Simulation summary

[r²SCAN+D3(BJ)] AcScSeO6 in P312: CBM effective mass = 0.58 m_e
[PET-OMAD-S (machine-learned potential)] InGa2Al3As6 in Pmm2: average volume per atom = 23.7 Å³/atom